First-principles data

[r2SCAN meta-GGA] MnNi₂ (Immm): net magnetization = 0.0 μB per atom
[r2SCAN+rVV10] Mg2SeS (R-3m): theoretical density = 3.53 g/cc, energy relative to competing phases = 13 meV/atom, atomisation energy per atom = 3.92 eV/atom
[r2SCAN meta-GGA] Ba3In(BO3)3 (R-3), (4-3-11) surface (remark: may be polar): surface formation energy = 1.0 J/m²
[r2SCAN meta-GGA] Hf₃Ge₂Nb₂N₄ (P-6m2), (0001)-oriented surface: work function φ = 5.7 eV
[r2SCAN+rVV10] As₂S₃ (arsenious sulfide) (Pmn2₁): formation enthalpy = -0.2 eV/atom; vs experiment: As2S3 (amorphous): formation enthalpy -66.9 kJ/mol (298.15 K)
[r2SCAN meta-GGA] NiCuZn2 (P4/mmm): formation enthalpy = -0.2 eV/atom
[r2SCAN meta-GGA] ordered LiTa₀.₅Nb₀.₅O₃ (R3): calculated smallest direct gap = 4.12 eV
[spin-polarised G₀W₀@r2SCAN] Li₂FeO₄ (Fd-3m), start: r²SCAN: E(lowest empty d) − E_CBM (G0W0, r2SCAN starting point) = 0.00 eV
[r2SCAN+rVV10] Tl₂ThTe₃ (C2/m): theoretical density = 7.68 g/cc, energy relative to competing phases = -36 meV/atom, atomisation energy per atom = 4.02 eV/atom
[r2SCAN meta-GGA] Cu₂₉Be₃Ge₄ (C2/m): modulus of rigidity (G) = 51 GPa, modulus of elasticity = 137 GPa
[r2SCAN+rVV10] Ba5Bi2Te2 (P21/c): net magnetization = 0.0 μB per atom
[r2SCAN meta-GGA] Hf₃CO₄ (Pnma), (001)-oriented surface: E_vac − E_VBM = 5.4 eV
[r2SCAN meta-GGA] Li3NbO4 (Pnma): formation enthalpy = -2.6 eV/atom
[r2SCAN+rVV10] ordered Ag₅Ga₀.₅Al₂.₅F₁₄ (P-1): atomic volume = 12 Å3/atom
[r2SCAN meta-GGA] CaPbV2O8 (I-4m2): net magnetization = 0.0 μB per atom
[r2SCAN+rVV10] Na₂Y₅Bi₄Se₂ (R-3m): net magnetization = 0.0 μB per atom